Computed values

* InGaZnO4 (space group P2/m), N on O's site next to Zn on Ga's site, Ga and Zn ordered in rows, charge +3, C1 symmetry, local vibrational mode: the highest of 3: PBEsol at r²SCAN's lattice (remark: its lab check passed, but had no case like this) harmonic wavenumber 1080 1/cm
* interstitial H in amorphous In-Ga-Zn oxide (In:Ga:Zn = 3:1:2), 168-atom sample no. 5, Fermi level at the conduction band minimum, against ½H2: HSE (remark: a learned potential made the glass; not checked against measurements; the trap may ionise in a larger cell) lowest formation energy over all sites for a hydroxyl next to two trapped electrons at charge -1 0.48 eV
* bare GaP(110), surface P atom (bonded to 3 Ga; level with the surface's top heavy atom; one of 6 alike): PBEsol ΔSCF on r²SCAN+rVV10 geometries P 2p3/2 ionization potential (IP, relative to vacuum, aligned to one experimental line) 133.63 eV, P 2p3/2 BE shift from the substrate signal -0.26 eV
* the reaction AlHCl2* → AlHCl* + Cl* on Al-terminated θ-CuAl2(001): r²SCAN+rVV10//rev-vdW-DF2 (remark: this method puts whole depositions too far uphill) surface reaction energy ΔE, each adsorbate in its own cell 0.19 eV
* BCl3 on a-Al2O3 with 7.2 F per nm², coverage 0.90 per nm², intact: ωB97M-V//r²SCAN+rVV10 (remark: not checked against measurements; partly dissociated, with a bond stretched by over 18%; one small patch, and a learned potential made the glass; the surface is metastable, as it has a lower form; at best metastable, as a reacted form is lower in r2SCAN+rVV10; a bond of the surface opens) adsorption energy, negative when adsorption is favourable -1.50 eV
* reaction of [Fe(H2O)6]³⁺ with CH2N5⁻ in water to give [Fe(CH3N5)(OH)(H2O)4]²⁺ and H2O, ligand, in any protonation state: 5-aminotetrazolate: LC-ωPBE-D3(BJ)/SMD//B3LYP-D4 with no outer waters (remark: the same calculation in ωB97M-V/SMD missed its lab check; the method's mean absolute error on like measurements is 8.8 log units) log K for binding at 25 °C 20.2
* P42/nmc tetragonal ZrO2, Mg on 3.12% of cation sites, compensating O vacancies on 1.56% of O sites, stress-free, one quasi-random Zr31MgO63 cell: DFT-LDA (remark: the same calculation in r2SCAN+rVV10 missed its lab check) orientationally averaged static dielectric constant, clamped cell 39.0, minimum principal static dielectric constant (clamped, constant strain) 21.1, intermediate principal component of the static permittivity tensor (clamped) 47.5, highest principal static k value at fixed strain 48.5
* amorphous In-Ga-Zn oxide (In:Ga:Zn = 2:1:1), Zn atom (bonded to 3 O and 1 H; to 3 O without the defect; 1.69 Å from the defect) at interstitial H (charge -1; as H on metal; nearest metals Zn at 1.7 Å, Zn at 1.7 Å, In at 2.5 Å, Ga at 3.0 Å and Zn at 3.2 Å): r²SCAN (remark: such values missed their lab check; a learned potential made the glass; usually not the lowest form at this charge) ⁶⁷Zn quadrupolar coupling constant C_Q -18.6 MHz, asymmetry parameter η of the electric field gradient tensor 0.56
* individual Zn atom on the (110) surface of Ta: transition-state theory on RPBE with r²SCAN+rVV10's prefactor (remark: the same calculation in r2SCAN+rVV10 missed its lab check on barriers; only a scale, as the barrier is under 3 kT) Γ_hop per path in the easiest direction at 400 °C 8e+10 s⁻¹
* Si3N4, recoiling N atom, β-Si3N4 structure, off the threefold axes, bonded to 3 Si, 182-atom cell at 0 K, kicked about 3° off [10-10], 74° from pointing at a bonded neighbour, on a line that passes 0.2 Å from the N atom 4.2 Å ahead, one trajectory after a recoil of 20.6 eV: r²SCAN molecular dynamics time at which the potential energy reaches its maximum 27.3 fs, PKA displacement at the potential energy maximum 2.72 Å, shortest N-N interatomic distance in the supercell during the trajectory 1.39 Å, minimum N–Si pair separation r_min attained in the simulation box 1.52 Å, shortest Si-Si interatomic distance in the supercell during the trajectory 2.61 Å
* removal of one hydrogen atom from an isolated AlHF molecule to leave AlF: B2GP-PLYP-D3(BJ)//ωB97X-D3(BJ) (remark: not checked against measurements) bond dissociation energy at 0 K 1.37 eV
* neutral Be atom interacting with a neutral Ni atom in vacuum, lowest electronic state found, relative to the separate atoms: scalar-relativistic LDA (remark: not checked against measurements) interatomic potential at 0.8 Å 40.48 eV, interatomic potential at 0.9 Å 22.29 eV, interatomic potential at 1 Å 12.06 eV, interatomic potential at 1.1 Å 6.065 eV, interatomic potential at 1.2 Å 2.398 eV, interatomic potential at 1.3 Å 0.090 eV
* bare anatase TiO2(101), N atom (in C6H18HfN3; bonded to 2 C and Hf) of the adsorbed product of the step Hf(NMe2)4 → Hf(NMe2)3* + NMe2*, coverage 0.86 per nm²: HSE06 ΔSCF on r²SCAN+rVV10 geometries (remark: not checked against measurements; the product may have lower forms) N 1s XPS chemical shift vs. N bonded to 2 C and one Hf in gaseous tetrakis(dimethylamido)hafnium 0.32 eV
* aqueous cleavage of the B-N bond of B(OH)2-NHB(NH2)2 (a cluster model of boron nitride) by acid hydrolysis with H3O⁺, 3 further explicit waters, etchant at 1 mol/L, associative path: ωB97M-V/SMD//B3LYP-D4 (remark: this method missed its lab check) relative electronic energy of the product complex (separated reactants set to zero) -107.5 kJ mol⁻¹
* gas-phase reaction SiMe3I → SiMe3 + I: a collision-limit estimate on ωB97M-V//PBE0-D3(BJ) (remark: not checked against measurements) upper-limit estimate of log10(k_∞ / s⁻¹) at T = 200 °C -20.5, upper-limit estimate of log10(k_∞ / s⁻¹) at T = 300 °C -14.0, upper-limit estimate of log10(k_∞ / s⁻¹) at T = 400 °C -9.4
* step from cyclo[CCHCH(O)CHCH]* and O* (initial state) to cyclo[CCCH(O)CHCH]* and OH* (final state) on the Ir(211) facet: RPBE//rev-vdW-DF2 (remark: not checked against measurements) surface reaction energy ΔE, each adsorbate in its own cell 0.30 eV
* amorphous In-Ga-Zn oxide (In:Ga:Zn = 2:2:1), random O atom, defect-free: r²SCAN with half a core hole (remark: such values missed their lab check; a learned potential made the glass) site-averaged oxygen K-edge X-ray absorption onset for the 4 atoms bound to 1 indium and 2 gallium (taken at 0.25 Mb after 1 eV broadening and calibration to the experimental peak of ZnO) 532.42 eV, mean O K-edge absorption onset over the 6 sites bonded to 1 In, 1 Ga and 1 Zn (cross-section threshold 0.25 Mb, 1 eV broadening, calibrated to the measured ZnO peak) 531.68 eV, site-averaged O K-edge XANES centroid (32 sites, range 528–548 eV, broadening 1 eV, aligned to the experimental ZnO peak) 538.70 eV, centroid energy E_c of the O K-edge X-ray absorption spectrum (integration window 528–548 eV, 1 eV broadening, measured ZnO peak as energy calibrant, smallest value for 32 sites) 538.13 eV, O K-edge NEXAFS centroid position over 528–548 eV, highest among 32 sites, after broadening by 1 eV and aligning to the peak measured for ZnO 539.20 eV, site-to-site variation (1σ) in the O K-edge XAS centroid energy across 32 sites 0.30 eV
* reaction Ru(EtCp)* → Ru* + (EtCp)* on Al-terminated RuAl(100): harmonic transition-state theory on RPBE//rev-vdW-DF2 (remark: no saddle, and the path may rise further) log₁₀ of the forward rate constant k_f (s⁻¹) at 200 °C -4.3, log₁₀ of the forward rate constant k_f (s⁻¹) at 300 °C -1.3, log₁₀ of the forward rate constant k_f (s⁻¹) at 400 °C 0.9, log10 of the backward rate constant in site⁻¹ s⁻¹ at 300 °C and unit coverages 10.6
* In-Ga-Zn oxide (amorphous, 4:1:1 metal atomic ratio), O atom (neighbours Ga at 2.05 Å (which has 5 O), In at 2.11 Å (5 O), In at 2.24 Å (6 O), In at 2.29 Å (6 O)), defect-free, quenched sample 1, 1 eV broadening, energy scale calibrated to ZnO's measured peak: r²SCAN with half a core hole (remark: such values missed their lab check; a learned potential made the glass) E_onset (O K-edge, σ = 0.25 Mb) 531.60 eV, spectral centroid E_c of the oxygen K-edge absorption in the range 528 to 548 eV 538.42 eV, E_peak (O K-edge XAS, peak 1 of 3) 533.2 eV, O K-edge photoabsorption peak location (no. 2 of 3) 534.4 eV, hν at O K-edge XAS peak 3 of 3 538.8 eV
* bond scission CH3CH2OH(a) → CH2CH2OH(a) + H(a) on Ru(0001) with an ethylbenzene adlayer of 1.3 molecules/nm², 1.59 nm² cell, PhEt: ethylbenzene: RPBE//rev-vdW-DF2 (remark: not checked against measurements) surface reaction energy ΔE, each adsorbate in its own cell 0.29 eV
* polar orthorhombic (Pca21) ZrO2 with Si on 6.25% of the cation sites and uncompensated vacancies on 1.56% of the O sites, stress-free, one quasi-random Zr30Si2O63 cell, single domain, axis 1 the long one and 3 along the polarization as counted from fluorite: HSE (remark: not checked against measurements) d33 piezoelectric coefficient -2.5 pm/V, d31 piezoelectric coefficient -5.5 pm/V, d32 piezoelectric coefficient -1.3 pm/V, d15 piezoelectric coefficient -7.2 pm/V, d24 piezoelectric coefficient 7.9 pm/V, d33,f (clamped film, along c) -4.16 pm/V
* α-cristobalite SiO2(101) with single silanols (one OH per surface Si) at 4.9 per nm², reaction O-Ru(C5H5)* + H2O → O-Ru(OH)* + CpH (co-reactant's ligand exchange; following O-H* + RuCp2 → O-Ru(C5H5)* + CpH; the grafted Ru is bonded to one O and one OH of the surface), 1.63 nm² cell: transition-state theory on RPBE//r²SCAN+rVV10 (remark: r2SCAN+rVV10 missed its lab check on barriers; a lower path may exist; a spin crossing wasn't calculated; the products lie above the transition state) log₁₀ of the first-order rate constant for reaction from the adsorbed state, in s⁻¹, at 400 °C 2.9
* Ag (space group Fm-3m, no. 225), Cr substituting for Ag at an intrinsic stacking fault (ISF) on (111): PBEsol on r²SCAN geometries (remark: not checked against measurements) segregation energy at the site closest to the fault plane (negative = bound) 0.012 eV, minimum segregation energy among sites near the fault, negative if attractive 0.001 eV
* excess Na atom in non-crystalline Na2Si2O5, charge +1, mean over cells: HSE06 on r²SCAN geometries (remark: not checked against measurements; a learned potential made the glass) migration energy barrier to a distance of 10 Å, referenced to the lowest site 0.94 eV